Calculated properties

vdW-DF gives the (110) surface plane of ZrTiN2 (P4/mmm) (8.8-Å-thick slab) a DOS within ~0.2 eV of EF of 0.429 states/eV per atom.
LDA gives a free-standing 2D crystal of HfSnS3Se (Cm) (N = 2 layers) a DOS within ~0.2 eV of EF of 0.145 states/eV per atom.
vdW-DF2 predicts that the (100) surface of LaIrSi3 (I4mm) (4.3 Å film) has a DOS within ~0.2 eV of EF of 0.635 states/eV per atom.
PBE gives the (010) surface plane of ZrPtSi2 (Pmc21) (20.8-Å-thick slab) a DOS within ~0.2 eV of EF of 0.596 states/eV per atom.
vdW-DF-cx gives a free-standing 2D crystal of GeScSbSe4 (R3m) (1L) a DOS within ~0.2 eV of EF of 0.365 states/eV per atom.
PW91 gives L12 ZrIr3 a DOS within ~0.2 eV of EF of 0.716 states/eV per atom and a Fermi-surface average of vF of 5.020 10⁵ m/s.
PBE+D3(BJ) gives AgAl (R-3m) a DOS within ~0.2 eV of EF of 0.317 states/eV per atom and a Fermi-surface average of vF of 10.18 10⁵ m/s.
PBE predicts that the (110) surface plane of ZnPb (Pm-3m) (15.5-Å-thick slab) has a DOS within ~0.2 eV of EF of 0.498 states/eV per atom.